DFT results

According to DFT (r2SCAN), YMgNi4 (F-43m) has a ρ of 6.90 g cm⁻³, a formation energy ΔEcp relative to the most competing phases of -41 meV atom⁻¹, a cohesive energy of 4.41 eV/atom and a DOS at the Fermi level of 0.60 per eV per atom.
At the DFT (r2SCAN) level, KSrTiRuO6 (F-43m) shows a ρ of 5.20 g cm⁻³, a cohesive energy of 5.50 eV/atom and a DOS at the Fermi level of 0.046 per eV per atom.
According to DFT (r2SCAN), CaPtOF2 (Pmm2) has a ρ of 7.19 g cm⁻³ and a DOS at the Fermi level of 0.07 per eV per atom.
At the r2SCAN+rVV10 level, Mn2GeVTe2 (Cmcm, no. 63) shows a ρ of 6.44 g cm⁻³, a formation energy ΔEcp relative to the most competing phases of 176 meV atom⁻¹, a cohesive energy of 3.80 eV/atom and a DOS at the Fermi level of 0.40 per eV per atom.